First-principles data

| Compound | Symmetry | Case | Method | Remark | Specific surface energy [J m-2] | measured |
|---|---|---|---|---|---|---|
| rhombohedral Au3Cu | No. 166 | (11-20) facet, 8.5 Å thick layer | HSE06 | doubtful: it includes the strain energy of another functional's geometry | 1.09 | - |
| orthorhombic Ni5Ge | No. 67 | (1 1 0) facet, 4.0 Å thick layer | PBEsol | - | 1.98 | - |
| orthorhombic silver(I) selenide | No. 62 | (0 1 0) facet, 4.8 Å thick layer | r²SCAN | - | 0.30 | - |
| tetragonal Na2TlPO4 | No. 121 | (1 0 0) facet, 8.4 Å thick layer | r²SCAN | - | 0.60 | - |
| V | Im-3m | (111) surface, 12.0 Å film | r²SCAN | - | 2.98 | V (bcc, Im-3m): mean surface energy = 2.5 J/m² |
| rhombohedral Ti8Ta6Al | No. 148 | (0001) facet, 11.2 Å thick layer | HSE06 | doubtful: it includes the strain energy of another functional's geometry | 2.14 | - |
| Mo2C | Pnnm | (010) surface, 13.0 Å film | HISS+SOC | doubtful: it includes the strain energy of another functional's geometry | 3.37 | - |
| gallium-III | No. 139 | (0 0 1) facet, 11.2 Å thick layer | r²SCAN | - | 0.40 | Ga (Cmce): mean surface energy = 0.767 J/m² (283 to 293 K) |
| Mg2RuIn | P63/mmc | (0001) surface, 12.5 Å film | MACE-MPA-0 (machine-learned potential) | - | 0.85 | - |
| RuAl8 | I4/mmm | (101) surface, 14.2 Å film | r²SCAN | - | 1.19 | - |
| CuHg2InSe4 | Cm | (010) surface, 8.4 Å film | PBEsol+D3 | doubtful: it includes the strain energy of another functional's geometry | 0.49 | - |
| ScNiSn | P-62m | (10-10) surface, 18.5 Å film | MACE-MPA-0 (machine-learned potential) | - | 1.36 | - |
| Ti4Rh5Al | P4/mmm | (101) surface, 5.7 Å film | PBEsol | - | 2.51 | - |
| CoPdSi | P4/nmm | (100) surface, 14.0 Å film | r2SCAN+rVV10 | doubtful: it includes the strain energy of another functional's geometry | 2.24 | - |
| tetragonal BaNi2SnSb | No. 129 | (1 0 0) facet, 4.5 Å thick layer | PET-OMat-S (machine-learned potential) | - | 0.57 | - |
| orthorhombic Sc7Ge2Te2 | No. 44 | (0 1 0) facet, 20.6 Å thick layer | HSE06 | doubtful: it includes the strain energy of another functional's geometry | 1.45 | - |
| monoclinic cadmium metagermanate | No. 15 | (0 0 1) facet, 5.3 Å thick layer | PBEsol | - | 0.77 | - |
| monoclinic calcium triphosphide | No. 12 | (1 1 0) facet, 10.6 Å thick layer | HSE06 | doubtful: it includes the strain energy of another functional's geometry | 0.97 | - |
| monoclinic Nb2NiGe2 | No. 12 | (1 0 0) facet, 17.1 Å thick layer | PBEsol | - | 2.02 | - |
| tetragonal WCo2Pt | No. 119 | (1 0 0) facet, 9.1 Å thick layer | r²SCAN | - | 2.93 | - |
| tetragonal Rb2SrSnTe4 | No. 121 | (0 0 1) facet, 11.9 Å thick layer | SevenNet-0 (machine-learned potential) | - | 0.28 | - |
| orthorhombic V2FePt3 | No. 65 | (0 1 0) facet, 17.0 Å thick layer | PBEsol | not the ground state; doubtful | 2.68 | - |
| monoclinic Ca2Ga3Al | No. 8 | (0 1 0) facet, 6.7 Å thick layer | HSEsol | doubtful: it includes the strain energy of another functional's geometry | 1.01 | - |
| orthorhombic Fe2Co5Ge | No. 55 | (1 0 0) facet, 4.9 Å thick layer | HSE06 | doubtful: it includes the strain energy of another functional's geometry | 1.88 | - |